B2 Eu3 Se6 [No. 15]
functional: PBE+U
maximum local spin moment: 6.740 Bohr magnetons

Mn1 S1 [No. 166], (0001)-plane biaxial strain: +1.6%
functional: revTPSS
maximum local spin moment: 4.194 Bohr magnetons
experiment: unstrained Mn1 S1 (α, Fm-3m): ordered moment 5 μB (for Mn, 4.2 K)

Al1 F9 Mn2 [No. 15]
functional: DFT-r2SCAN
maximum local spin moment: 3.810 Bohr magnetons

Cr1 La1 O3 [No. 62], ↑↓↑↓ spin stacking of (001) planes
functional: DFT-PBE
maximum local spin moment: 2.255 Bohr magnetons
energy relative to the FM-initialized state: -69.33 meV per Cr atom
experiment: Cr1 La1 O3 (perovskite, Pnma): ordered moment 2.8 μB (for Cr)